{"formula": "Ba4Sn3GeO12", "sg": "P1, No. 1", "xc": "HSE06", "V/N [Å^3/atom]": 18.4}
{"formula": "GaBr2I", "sg": "P-1, No. 2", "case": "at 2 GPa", "xc": "HSE06+D3", "theoretical E_gap [eV]": 3.62}
{"formula": "TiP", "sg": "Fm-3m, No. 225", "case": "on the lattice of AlP", "xc": "PBEsol", "remark": "without LO-TO splitting", "highest-frequency Γ mode without LO–TO splitting [cm⁻¹]": 321}
{"formula": "NaBaSF", "sg": "P4/nmm, No. 129", "xc": "HSE06", "theoretical minimum direct band gap [eV]": 4.352}
{"formula": "CaMgLaGa", "sg": "F-43m, No. 216", "xc": "r2SCAN", "λ_e-ph": 0.242, "electron MFP at 300 K [nm]": 9.975}
{"formula": "CsPbInCl6", "sg": "P312, No. 149", "case": "-1.6% uniaxial strain along [11-20]", "xc": "HSE06", "remark": "without LO-TO splitting", "highest-frequency Γ mode without LO–TO splitting [cm⁻¹]": 262}
{"formula": "HfTi2Pt4Sb4", "sg": "I-42m", "xc": "r2SCAN", "lattice parameter a [Å]": 6.268, "cell length c [Å]": 12.27, "density [g cm⁻³]": 10.62, "mean nearest-neighbor separation [Å]": 2.663}
{"formula": "CdZn3Se3Te", "sg": "Pmm2", "xc": "r2SCAN-L", "enthalpy of formation [eV atom⁻¹]": -0.69}
{"formula": "Bi2O2Se", "sg": "I4/mmm, No. 139", "case": "at 10 GPa", "xc": "LDA", "theoretical minimum direct band gap [eV]": 1.575}
{"formula": "In2Pb", "sg": "C2/m", "xc": "HSE06", "theoretical E_gap [eV]": 0.00}
{"formula": "Mo2W5", "sg": "R-3m, No. 166", "case": "on the lattice of Ta2W5", "xc": "PET-OMAD-S (machine-learned potential)", "remark": "without LO-TO splitting", "highest-frequency Γ mode without LO–TO splitting [cm⁻¹]": 211}
{"formula": "Sr3Sc2O6", "sg": "I4/mmm, No. 139", "xc": "HSE06", "V/N [Å^3/atom]": 15.1}
{"formula": "B2 PdAl", "sg": "Pm-3m", "case": "+1.12% shear strain between [110] and [001]", "xc": "HSE06", "remark": "without LO-TO splitting", "highest-frequency Γ mode without LO–TO splitting [cm⁻¹]": 236}
{"formula": "SiSO", "sg": "I212121, No. 24", "xc": "PBEsol", "theoretical E_gap [eV]": 3.38}
{"formula": "Be2AuGaSe4", "sg": "I-42m, No. 121", "xc": "HSE06", "V/N [Å^3/atom]": 20.6}
{"formula": "In3Sn2PbSb3", "sg": "R3", "xc": "r2SCAN", "DOS within ~0.4 eV of E_F [states/eV per atom]": 0.366, "highest Γ-point phonon frequency of the simulation cell [cm⁻¹]": 129.2, "E_mix (ref. InSnSb and InPbSb, both P3m1) [meV atom⁻¹]": 3.701}
{"formula": "Al3B2P5", "sg": "Imm2", "xc": "SevenNet-0 (machine-learned potential)", "enthalpy of formation [eV atom⁻¹]": -0.37}
{"formula": "CsNaCdSe2", "sg": "I-4m2, No. 119", "xc": "PBEsol", "enthalpy of formation [eV atom⁻¹]": -0.95}
{"formula": "SrMg2As2", "sg": "P-3m1", "case": "on the lattice of SrMg2P2", "xc": "B3LYP", "theoretical E_gap [eV]": 2.50}
{"formula": "Li4NCl", "sg": "R-3m, No. 166", "case": "+0.5% biaxial strain in the (0001) plane", "xc": "PET-OMat-S (machine-learned potential)", "average κ_L at 300 K [W/m-K]": 2.334, "300 K lattice thermal conductivity (LTC) transverse to the c axis [W/m-K]": 2.619, "c-axis lattice thermal conductivity at 300 K [W/m-K]": 1.764, "mean κ_lat of the monoisotopic crystal at T = 300 K [W/m-K]": 2.355}
{"formula": "PtPdNi2Si2", "sg": "P4mm, No. 99", "xc": "SCAN", "V/N [Å^3/atom]": 12.3}
{"formula": "ZrAgAu", "sg": "I4mm, No. 107", "xc": "HSE06", "theoretical E_gap [eV]": 0.00}
{"formula": "Ti2ZnGe", "sg": "P4/mmm", "xc": "PET-MAD-S 1.6 (machine-learned potential)", "lowest zone-centre optic mode frequency (negative when imaginary) [cm⁻¹]": 146.6}
{"formula": "Fe3PdN", "sg": "Pm-3m", "xc": "PBEsol", "lowest zone-centre optic mode frequency (negative when imaginary) [cm⁻¹]": 156.2}
{"formula": "Na2HfO3", "sg": "C2/c, No. 15", "xc": "PBEsol+U", "average electron effective mass [m_e]": 0.49}
{"formula": "Al2GaP3Ge3S3", "sg": "P31m, No. 157", "xc": "HSE06+D3(BJ)", "incompressibility [GPa]": 43}
{"formula": "LuTaO4", "sg": "I-4m2", "xc": "MACE-MPA-0 (machine-learned potential)", "remark": "doubtful: the cell is unstable against strain in DFT", "arithmetic mean of the Voigt and Reuss shear moduli [GPa]": 48.63, "Hill-averaged Young's modulus [GPa]": 133.2, "second-order elastic constant C11 [GPa]": 327.1, "second-order elastic constant C12 [GPa]": 96.85, "second-order elastic constant C13 [GPa]": 124.4, "second-order elastic constant C33 [GPa]": 207.2}
{"formula": "Ca2AgGaTe4", "sg": "I-42m, No. 121", "xc": "r2SCAN", "V/N [Å^3/atom]": 37.3}
{"formula": "Sc2AsN", "sg": "P4/mmm, No. 123", "xc": "r2SCAN", "density [g cm⁻³]": 4.561, "mean nearest-neighbor separation [Å]": 2.527, "mean nearest-neighbour (NN) distance of nitrogen for a coordination number of 6 [Å]": 2.534, "mean nearest-neighbour (NN) distance of arsenic for a coordination number of 6 [Å]": 2.534}
{"formula": "TiPtSi", "sg": "P-62m, No. 189", "xc": "r2SCAN", "enthalpy of formation [eV atom⁻¹]": -1.03}
{"formula": "ZrTiS4", "sg": "Imma, No. 74", "xc": "SevenNet-0 (machine-learned potential)", "V/N [Å^3/atom]": 21.8}
{"formula": "K2YO6Br", "sg": "Fm-3m, No. 225", "xc": "r2SCAN+D3(BJ)-ATM", "V/N [Å^3/atom]": 12.9}